formula	space group	system	functional	remark	result
Li3Au3HF5	Cm	-	r2SCAN	-	ΔH_f -1.76 eV per atom
V2CuC	R3m	-	PBEsol	-	room-temperature resistivity 45.5 uOhm cm
ZnIn2	I4/mcm	-	r2SCAN	-	bulk modulus B_0 51 GPa
Au2AlBSe4	I-4	-	AK13	doubtful	reciprocal of the direction-averaged inverse hole effective mass 0.588 mₑ
InGeTe3	R-3	-	r2SCAN+D3(BJ)	-	cell volume per atom 31.9 A^3/atom
La3AuIn2	P4/mmm	-	PBEsol	-	ΔH_f -0.59 eV per atom
Hf3C2N	P-3m1	-	PBEsol	-	electronic density of states near the Fermi level (within about 0.2 eV) 0.160 states/eV per atom; Hill-averaged shear modulus G_H 200.8 GPa; VRH-averaged elastic modulus E 478.5 GPa; stiffness matrix element C12 123.6 GPa; stiffness matrix element C13 131.8 GPa; stiffness matrix element C33 503.9 GPa
Al2Ga2GeSb2Te	C2	-	LDA	-	ΔH_f -0.18 eV per atom
LiZrRhSi	F-43m	-	r2SCAN	-	effective mass of electrons 0.45 mₑ
FeMo3Al2	P3m1	-	EAM (force field)	not the ground state	cell volume per atom 15.7 A^3/atom
Sr3CeHg4	Im-3m	-	PBEsol	-	ΔH_f -0.50 eV per atom
V2TaSn	Cmcm	-0.75% (001) biaxial strain	r2SCAN	-	distance from tantalum to the furthest atom in its first coordination sphere 3.343 Å; ε_zz (z normal to the (001) plane) 0.544 %